Computed values

With HSE06 hybrid DFT, we obtain for orthorhombic Cd2SbPO6 [Cmcm] (with the lattice vectors of Mg2SbPO6) a theoretical band gap of 4.42 eV. Calculations on tetragonal intermetallic V5CuOs4 [P4/mmm] (with the lattice vectors of V5CuFe4) with AM05 yield a theoretical band gap of 0.00 eV. Calculations on hexagonal HfCo6Ge6 (hafnium cobalt germanide) [P6/mmm] with HSE06 hybrid DFT yield a theoretical band gap of 0.00 eV. Calculations on NbIrGa5 [P4/mmm] (at 15 GPa) with LAK yield a theoretical band gap of 0.00 eV. Calculations on tetragonal Cd2SeTe [P4/nmm] with WC yield a theoretical band gap of 0.00 eV. Calculations on tetragonal PbZnSe2 (lead zinc selenide) [P4/mmm] (with the lattice vectors of PbCdSe2) with M06-SX yield a theoretical band gap of 0.00 eV. With GW (G0W0 from r2SCAN), we obtain for Al2Ga2BP5 [R3m] (R3m order with 43% unlike pairs) a theoretical band gap of 1.81 eV. Calculations on trigonal VSn2S5Se [P3m1] with r2SCAN+SOC yield a theoretical band gap of 0.00 eV. Calculations on orthorhombic Li2HgGeS2Se2 [Fmm2] (-2% equibiaxial strain in (001)) with HSE06 hybrid DFT yield a theoretical band gap of 2.21 eV. With HSE06 hybrid DFT, we obtain for trigonal Ga4N2AsSb [P3m1] a theoretical band gap of 0.00 eV. With v2-sregTM, we obtain for Ir3Te4 [R-3m] (+1.6% biaxial strain in the (11-20) plane, other dimensions held) a theoretical band gap of 0.00 eV. With MS0, we obtain for trigonal AuNiF6 (gold nickel fluoride) [P-3] a theoretical band gap of 0.00 eV.